First-principles data

[PW91] CdInAlO4(11-20) surface [R3m], 8.4 Å film: ionization energy = 5.82 eV
[r2SCAN+D3(BJ)] ScCu2GaO4(11-20) surface [P-3m1], 4.6 Å film: ionization energy = 4.30 eV
[r2SCAN meta-GGA] rutile VO2(001) surface, 4.3 Å film: ionization energy = 5.34 eV
[HSE06@PBE] HfO2, film with its surfaces parallel to the (100) planes, about 12 Å thick, with Se for the outermost O: ionization energy = 5.70 eV
[DFT (PBEsol)] GaAl2P3(11-20) surface [P3m1], 3.9 Å film: ionization energy = 5.90 eV
[r2SCAN meta-GGA] GeSiO4(001) surface [P2/c], 7.0 Å film: ionization energy = 7.55 eV
[PBE0@PBE] CdCl2 [R-3m], two-dimensional structure, 3 layers: ionization energy = 9.34 eV
[PBE+D3] SnSSe [P3m1], two-dimensional structure, 1 layer (remark: doubtful): ionization energy = 6.07 eV
[PBE0@PBE] HfSnO4(001) surface [P21/c], 5.4 Å film: ionization energy = 8.57 eV
[HSE06@PBE] InAl3N4(11-20) surface [P3m1], 8.0 Å film: ionization energy = 6.14 eV
[r2SCAN meta-GGA] Mo3Se2STe3, sheet (remark: doubtful): ionization energy = 5.45 eV
[DFT (PBE)] SiGe(0001) surface [P-6m2], 12.9 Å film, hydrogen-capped: ionization energy = 4.34 eV
[PBE0@PBE] In2SeS [R3m], sheet, 1 layer (remark: doubtful): ionization energy = 7.16 eV
[rev-vdW-DF2] CrSiTe3 [R-3], sheet, 2 layers: ionization energy = 5.18 eV
[LAK] IrSbS(100) surface [Pmn21], 9.6 Å film: ionization energy = 4.99 eV
[DFT (PBE)] TlF-I, two-dimensional structure, 1 layer: ionization energy = 5.54 eV